First-principles data

hybrid DFT (HSE06) run on pyrochlore-type Sc₂Si₂O₇, Sc interstitial (remark: further charges may be stable) finished: transition level above valence band (+3/+2) = 3.90 eV, transition level below conduction band (+3/+2) = 1.78 eV, transition level above valence band (+2/+1) = 4.18 eV, transition level below conduction band (+2/+1) = 1.50 eV, transition level above valence band (+1/0) = 5.20 eV, transition level below conduction band (+1/0) = 0.47 eV
r2SCAN+rVV10 with HSE06 band edges run on PdBaS₂ in #63, S-site vacancy, in the growth environment that most promotes this defect (remark: further charges may be stable) finished: formation energy with Fermi level in mid gap = 1.45 eV